- YMo₂SbO₉ (C2/c): DFT (r2SCAN) ΔE(VB1–VB2) 0.00 eV
- KNOF₂ (Pnma): DFT (r2SCAN) ΔE(VB1–VB2) 0.00 eV
- (NO₂)ClO₄ (C2/c): r2SCAN+rVV10 ΔE(VB1–VB2) 0.00 eV
- Fr₂NaScCl₆ (Fm3̄m): r2SCAN+rVV10 ΔE(VB1–VB2) 0.00 eV
- K₂Pb(CO₃)₂ (R3̄m): DFT (r2SCAN) ΔE(VB1–VB2) 0.03 eV
- Pd₃Se₂S (P4₂/mbc): DFT (r2SCAN) ΔE(VB1–VB2) 0.00 eV
- C₈H₆N₂ (P2₁2₁2₁): r2SCAN+rVV10 ΔE(VB1–VB2) 0.00 eV
- Cd₄BeS₅ (I4̄): DFT (r2SCAN) ΔE(VB1–VB2) 0.00 eV
- K2CO3 (P63/mmc): DFT (r2SCAN) ΔE(VB1–VB2) 0.00 eV
- Ac₃Al₅SnO₁₄ (P321): DFT (r2SCAN) ΔE(VB1–VB2) 0.00 eV
- S (P2₁2₁2₁): r2SCAN+rVV10 ΔE(VB1–VB2) 0.00 eV
- BaAg₂SiTeSe₃ (Cm): r2SCAN+rVV10 ΔE(VB1–VB2) 1.31 eV